crystal; system; theory; remark; electron affinity (EA) [eV]
silver bromide; ultrathin sheet, in the AgI lattice; r2SCAN+D3(BJ); -; 4.27
tin selenide; ultrathin sheet, +2% equibiaxial in-plane strain; DFT-PBE; -; 3.48
Pb2 S1 Se1; ultrathin sheet, +4% uniaxial strain along the shortest lattice vector, other dimensions fixed; DFT (LDA); doubtful; 3.73
Mo1 O6 W1; ultrathin sheet, +2% equibiaxial in-plane strain; DFT-PBE; doubtful; 8.57
Bi3 Sb1 Se6; ultrathin sheet; DFT-r2SCAN; doubtful; 4.94
I1 O3; ultrathin sheet; DFT-PBE; -; 6.16
Cl4 Hg1 Mg1; ultrathin sheet; SCAN; -; 5.10
Mo1 Se4 W1; ultrathin sheet; HSE06@PBE; -; 3.28
Pt1 S2 Se2 Sn1; ultrathin sheet; rev-vdW-DF2; doubtful; 4.64
As1 Ga1 P2; ultrathin sheet, uniaxial strain of +1.5% parallel to the shortest primitive vector; DFT-PBE; doubtful; 5.27
Sb1 Sc1 Se1 Te2; ultrathin sheet, +2.4% equibiaxial in-plane strain; optB88-vdW; doubtful; 4.96
Sn2GeMgO4; sheet, -0.8% uniaxial strain along a shortest lattice vector; DFT-PBEsol; doubtful; 2.16
molybdenum trioxide; ultrathin sheet, +1.5% equibiaxial in-plane strain; DFT-HSE06; -; 6.51
SnGe5S3Se3; sheet; HSEsol; doubtful: the k-points may have missed a band edge, or a crossing of bands; 3.18
tin disulfide; ultrathin sheet; DFT-PBE; -; 5.26
Br1 F1 N2 Ti2; ultrathin sheet; DFT-PBEsol; doubtful; 5.94
Pt1 Se4 Sn1; ultrathin sheet, +2% equibiaxial in-plane strain; optB88-vdW; -; 4.98
PtSe2; sheet, +2.4% uniaxial strain in its plane, at right angles to a shortest lattice vector, other dimensions held; DFT-PBEsol; -; 4.42
cadmium iodide; ultrathin sheet; HSE06@PBE; -; 3.47
Bi1 S6 Sb3; ultrathin sheet; DFT-PBE; doubtful; 3.86
Bi2 Ge1 S2 Te2; ultrathin sheet, uniaxially strained in-plane by +0.8%, normal to a shortest lattice vector; WC; doubtful; 4.70
BiSbS3; sheet; HSE06@PBE; -; 4.91
Bi2 Mn1 Se2 Te2; ultrathin sheet; WC; -; 4.61
As4P3I3; sheet, +1% biaxial strain in its plane; DFT-r2SCAN; doubtful; 5.26